Computed values

We ran HSE06 on r2SCAN geometries on an O atom (neighbours Ga at 1.90 Å (which has 4 O), Ga at 1.93 Å (3 O), Zn at 2.12 Å (5 O), In at 2.48 Å (6 O); 2.84 Å from the defect) at an O vacancy (charge +1; the missing O was bonded to 1 In and 2 Ga; nearest metals Ga at 1.7 Å, In at 2.1 Å, Ga at 2.6 Å, Ga at 2.6 Å and Ga at 3.4 Å) in amorphous InGaZnO_x (In/Ga/Zn molar ratio 2/3/1) (remark: a learned potential made the glass; this form is never the stable one in HSE06) and found that its net s spin on the atom (in its PAW sphere) is 0.009 electrons and its net p spin on the atom (in its PAW sphere) is 0.070 electrons.
We ran RPBE//rev-vdW-DF2 on N2 adsorbed on Rh(111) precovered with 11.9 F per nm² (1.01 nm² cell) (remark: the same calculation in rev-vdW-DF2 missed its lab check on clean surfaces) and found that its adsorption energy (negative if bound) is 0.18 eV and its change in adsorption energy from the clean surface (positive if weaker) is 0.38 eV.
We ran HSE on an In atom (bonded to 5 O at 2.09 to 2.29 Å; 3.7 Å from the defect's centre; 0.4 Å into the amorphous InGaZnO4 from the interface) at an O vacancy with added H (charge +1; 2.8 Å into the amorphous SiO2 from the interface) in a stack of a-SiO2-coated a-InGaZnO4 (model structure 2) (remark: one small model of the interface; atoms move off their sites) and found that its intrinsic-atomic-orbital (IAO) charge of In (ground state) is 1.28 e.
We ran rev-vdW-DF2 with HSE06 band edges on an interstitial potassium atom in α-Ga2O3 in #167 (μ_i = μ_i(pure element) for every species) (remark: a lower state may be missing; not checked against measurements) and found that its formation energy with Fermi level in mid gap is 4.80 eV and its most stable charge with Fermi level in mid gap is 1 e.
We ran B2GP-PLYP-D3(BJ)//ωB97X-D3(BJ) on the gas-phase dissociation MnCl(CO)2 → MnCl(CO) + CO (remark: not checked against measurements; spin-contaminated) and found that its bond dissociation energy at 0 K is 0.68 eV.
We ran PBEsol on r2SCAN+rVV10 geometries on carbon substituting for nitrogen at the 180-degree domain wall on (10-10) in wurtzite AlN (IDB* zigzag wall, q = -1, 185 Å² of wall per defect) (remark: not checked against measurements; uncorrected for its images' field, which can attract the wall) and found that its binding energy to the wall (positive if they attract) is 0.025 eV and its size of its energy difference between the two domains is 0.000 eV.
We ran ωB97M-V//r2SCAN+rVV10 on the reaction [C4H11O2Si]* + Ru(tmm)(CO)3 → [C4H11O2Si]Ru(tmm)(CO)2* + CO (Ru(tmm)(CO)3 = tricarbonyl(trimethylenemethane)ruthenium) at a full inhibitor layer of butyltrihydroxysilane (bound by Si(nBu)(OH)3 + H* → SiC4H11O2* + H2O; 2.8 per nm²) on a-SiO2 with a surface OH coverage of 4.1 per nm² (1.45 nm² periodic slab model) (remark: not checked against measurements; an unconfirmed saddle; one patch of a glass that a learned potential made; the slab has a lower form) and found that its transition-state energy (relative to the separated reactants) is 0.84 eV and its activation barrier (from the adsorbed state) is 1.60 eV.
When gaseous AsH2(NHMe) (name: (methylamino)arsine) is calculated with ωB97M-V//ωB97X-D3(BJ), the N 2p share of the orbital emptied by vertical ionization is 73 %, the H 1s share of the orbital emptied by vertical ionization is 18 % and the root-mean-square radius of the orbital emptied by vertical ionization is 1.5 Å.
We ran r2SCAN+rVV10//rev-vdW-DF2 on splitting of chemisorbed SiBrCl3 into adsorbed SiBrCl2 and a chlorine adatom on Si-terminated WSi2(112) with the tetragonal structure (remark: not checked against measurements) and found that its reaction energy (each species adsorbed separately) is -1.68 eV.
When an O atom (bonded to 3 In; 2.98 Å from the defect) at interstitial H (charge +1; as a hydroxyl; nearest metals In at 2.5 Å, In at 2.7 Å, In at 2.8 Å, In at 2.8 Å and In at 2.9 Å) in a-InZnO (In:Zn = 5:1) is calculated with LAK on r2SCAN geometries (remark: such values missed their lab check; a learned potential made the glass), the quadrupole coupling C_Q of ¹⁷O is 3.20 MHz.
When an ordered monolayer of the thiol C18H38S (R-SH → RS* + ½ H2, R = octadecyl) on clean Mo(110) (Γ = 3.58 molecules nm⁻², 1/cell) is calculated with optB88-vdW on rev-vdW-DF2 geometries (remark: not checked against measurements; noisy by about 0.05 eV), the work function of the uncoated surface is 4.85 eV.
We ran rev-vdW-DF2 on r2SCAN+rVV10 geometries on one V atom on free-standing monolayer h-BN with a single B vacancy whose 3 rim atoms are replaced by O (remark: the same calculation in r2SCAN+rVV10 missed its lab check) and found that its binding energy (at its deepest site, against the free atom, positive if bound) is 0.83 eV, its energy relative to the free atom (at the transition state for passing through) is 0.94 eV, its energy relative to an adatom on the pristine sheet (at its deepest site) is -0.06 eV and its energy relative to an adatom on the pristine sheet (at the transition state for passing through) is 1.71 eV.
We ran HSE06 ΔSCF on r2SCAN geometries on a selenium substitutional on oxygen in zincite (ZnO) (charge +2, atom: O with 1 Se at 1.94 Å and 3 Zn at 2.02 to 2.12 Å, 1.9 Å from the defect) (remark: such values missed their lab check) and found that its core-level O 1s binding-energy shift (relative to the perfect crystal) is 2.03 eV.
When the surface step CH2CHCHC(ads) → CHCHCHC(ads) + H(ads) on CsCl-structured RuSi(110) with mixed Ru/Si termination is calculated with harmonic transition-state theory on rev-vdW-DF2 (remark: this method missed its lab check on barriers), the log10 of the forward rate constant in s⁻¹ (200 °C) is 5.6, the log10 of the forward rate constant in s⁻¹ (300 °C) is 6.9, the log10 of the forward rate constant in s⁻¹ (400 °C) is 7.9 and the log10 of the backward rate constant in s⁻¹ (300 °C, per site at unit coverages) is 9.1.
We ran rev-vdW-DF2 on Te on S's site in free-standing monolayer 1T-SnS2 (remark: one charge is never the lowest in HSE06 (negative U); such values missed their lab check) and found that its transition level above valence band (+2/+1) is -0.15 eV, its transition level below conduction band (+2/+1) is 1.64 eV, its transition level relative to the vacuum level (+2/+1) is -7.10 eV, its transition level above valence band (+1/0) is -0.08 eV, its transition level below conduction band (+1/0) is 1.57 eV and its transition level relative to the vacuum level (+1/0) is -7.03 eV.
We ran harmonic transition-state theory on RPBE//rev-vdW-DF2 on the decomposition of surface-bound H2O2 to surface-bound OOH and hydrogen adatom on Ir(111) (remark: further bonds break past the saddle) and found that its log10 of the forward rate constant in s⁻¹ (200 °C) is 7.6, its log10 of the forward rate constant in s⁻¹ (300 °C) is 8.4, its log10 of the forward rate constant in s⁻¹ (400 °C) is 9.0, its log10 of the backward rate constant in s⁻¹ (300 °C, per site at unit coverages) is 7.4 and its log10 of the reaction probability per collision from the gas (300 °C) is -6.9.